DFT results

Q: What does HSEsol give for TlCdBr3 (Pm-3m)?
A: The ΔH_f is -0.88 eV per atom.